DFT results

## In6GaB2Al3Sb12 [P1, No. 1]
DFT (PBE) results
remark: doubtful: it includes the strain energy of another functional's geometry
energy of mixing from In2GaAlSb4 and In2BAlSb4 in the Cm structure: -1.460 meV/atom